Calculated properties

## monoclinic Nb<sub>6</sub>CP<sub>2</sub> in C2/m, (110) surface, 9.5 Å thick layer
HSEsol results
D(E) averaged from about 0.2 eV below to about 0.2 eV above E<sub>F</sub>: 0.529 states/eV per atom

## monoclinic Ni<sub>2</sub>Cu in C2/c, (001) surface, 8.1 Å thick layer
HSE06 results
remark: doubtful: the cells may be in different spin or electronic states, so their differences needn't come from the stated change
D(E) averaged from about 0.2 eV below to about 0.2 eV above E<sub>F</sub>: 0.214 states/eV per atom
spin polarization around the Fermi energy: 19.57 %
maximum site-projected spin moment: 0.971 μB

## trigonal HfWSi<sub>2</sub>C<sub>4</sub> in P3m1, (11-20) surface, 6.4 Å thick layer
PBEsol results
D(E) averaged from about 0.2 eV below to about 0.2 eV above E<sub>F</sub>: 0.175 states/eV per atom

## VFePtPd in I-4m2
r²SCAN+rVV10 results
remark: doubtful
D(E) averaged from about 0.2 eV below to about 0.2 eV above E<sub>F</sub>: 0.678 states/eV per atom
⟨v<sub>F</sub>⟩: 2.878 10⁵ m/s
spin polarization around the Fermi energy: -61.82 %
maximum site-projected spin moment: 3.119 μB

## trigonal Au<sub>3</sub>CuIn<sub>2</sub>Sn<sub>6</sub> in P-3m1, (10-10) surface, 3.8 Å thick layer
HSE06 results
D(E) averaged from about 0.2 eV below to about 0.2 eV above E<sub>F</sub>: 0.420 states/eV per atom

## rhombohedral Sc<sub>4</sub>Ru<sub>2</sub>PdGa in R-3m, (11-20) surface, 11.4 Å thick layer
vdW-DF3-opt1 results
D(E) averaged from about 0.2 eV below to about 0.2 eV above E<sub>F</sub>: 0.656 states/eV per atom

## tetragonal Ba<sub>4</sub>CaZn in P4/mmm
r²SCAN+rVV10 results
D(E) averaged from about 0.2 eV below to about 0.2 eV above E<sub>F</sub>: 1.397 states/eV per atom

## Heusler TiNi2Ga in Fm-3m, (110) surface, 8.2 Å film
LDA results
D(E) averaged from about 0.2 eV below to about 0.2 eV above E<sub>F</sub>: 0.744 states/eV per atom